Calculated properties

When a Si vacancy complexed with Cl replacing C (V_Si–Cl_C) in 4H-CSi (4H polytype, charge +2, spin 3/2, on the hexagonal site of Si and the quasi-cubic site of C, about Cs symmetry, nucleus: C with 4 Si at 1.88 to 1.89 Å, 2.91 Å from the atom with the most spin, mean of 4 alike) is calculated with r²SCAN on HSE06 geometries (remark: a state with opposed spins is lower; the ground state is unsure; in a test radical the isotropic part was over 25% off the all-electron value), the isotropic ¹³C hyperfine coupling constant is 7.15 MHz and the dipolar part of the ¹³C hyperfine interaction, (A∥ − A_iso)/2 is 1.77 MHz.